First-principles data

[r2SCAN] K2ZrF6 [C2/c]: Pugh ratio (K/G) = 2.13, longitudinal wave velocity = 4.59 km/s, v_t = 2.46 km/s, average sound velocity = 2.75 km/s, Debye temperature θ_D = 337 K, minimum phonon thermal conductivity = 0.90 W/m-K
[r2SCAN] sodium hydrazinidoborane (NaBN2H6) [P21/c]: elastic stiffness C11 = 18.9 GPa, elastic stiffness C12 = 11.4 GPa, elastic stiffness C13 = 13.8 GPa, elastic stiffness C22 = 29.0 GPa, elastic stiffness C23 = 14.9 GPa, elastic stiffness C33 = 36.7 GPa
[r2SCAN+U] TBCCO-2201 (Tl2Ba2CuO6) [Cmce]: principal EFG component V_zz at the Cu site = -4.60 ×10²¹ V/m², asymmetry parameter of the electric field gradient at Cu = 0.05, Cu NQCC (absolute value) = 24.5 MHz, maximum copper nuclear quadrupole resonance (NQR) frequency = 12.2 MHz
[r2SCAN+U] MgCo3O(PO4)3 [P-1]: volume per atom = 11.2 Å3/atom
[r2SCAN+rVV10] barium zinc arsenide BaZnAs2 [Cmcm]: CIE 1976 lightness = 65, CIELAB a* = -4, CIELAB b* = -6, CIELAB chroma = 7
[r2SCAN+rVV10] C11H9BrN2O2 [P-1]: calculated band gap = 3.14 eV
[r2SCAN] hafnium molybdenum boride Hf2MoB6 [P6/mmm]: Fermi-level DOS including spin-orbit effects = 0.28 per eV per atom
[r2SCAN] HfAu intermetallic [P4/nmm]: real relative permittivity (n² − k²) at 633 nm = 8.4, dielectric loss factor ε″ at 633 nm wavelength = 18
[r2SCAN] rubidium tellurate (Rb2TeO4) [C2/m]: shortest Te–O bond length = 1.82 angstrom, shortest Rb–O bond length = 2.83 angstrom
[r2SCAN] WPt9Zn2 intermetallic [P4/mmm]: mean Bader atomic volume of tungsten = 12.3 Å³, mean Bader atomic volume of platinum = 16.3 Å³, mean Bader atomic volume of zinc = 10.0 Å³
[r2SCAN+U+rVV10] MnBrCl [C2/m]: magnetic moment = 0.00 μ_B/atom
[r2SCAN] ordered Ba0.25Ca0.75Mg [P4/mmm]: CIE 1976 lightness = 80, CIELAB a* = -2, CIELAB b* = 0.00, CIELAB chroma = 2
[r2SCAN+rVV10] rubidium silver tin chloride Rb3Ag2SnCl9 [P-3m1]: Fermi-level density of states = 0.057 per eV per atom
[r2SCAN] Y5Au2Sn intermetallic [I4/mcm]: width of the hyperbolic region = 0.00 eV, average interband contribution to Im(ε) in the 800–2500 nm range = 33
[r2SCAN] NbVSn intermetallic [I4mm]: average partial charge on niobium by Bader partitioning = 0.20 e, average partial charge on vanadium by Bader partitioning = 0.42 e, average partial charge on tin by Bader partitioning = -0.62 e
[r2SCAN] SrNi2Ir [R3m]: volume per atom = 19.8 Å3/atom